Simulation summary

- Cu3SbS4 (P-43m, cubic): HSE theoretical electronic band gap 0.00 eV [experiment: Cu3SbS4 (famatinite, I-42m): band gap 0.74 eV (298 K)]
- Fe5Si (P-3m1, trigonal), -0.5% biaxial strain in the (0001) plane: v2-sregTM theoretical electronic band gap 0.00 eV
- GaSb (Pa-3, cubic): PET-OMAD-S (machine-learned potential) bulk modulus 47 GPa [experiment: GaSb (F-43m): bulk modulus 56.5 GPa]
- NiAgIn2 (P21/m): GGA-PBEsol θD^el 191.4 K
- InGe2Te3 (Immm, orthorhombic), +3% biaxial strain in the (001) plane: r²SCAN DOS within ~0.2 eV of EF 0.386 states/eV per atom, half-trace of the in-plane stress tensor (compression negative) 2.469 GPa
- monoclinic tetrathiafulvalene (C6H4S4), at 1.5 GPa: HSE06+D3(BJ) theoretical electronic band gap 1.98 eV
- GaBSb2 (Aem2): vdW-DF-cx theoretical electronic band gap 0.00 eV
- PbF4 (C2/c, monoclinic): r2SCAN+D3(BJ) CBM effective mass 0.48 mₑ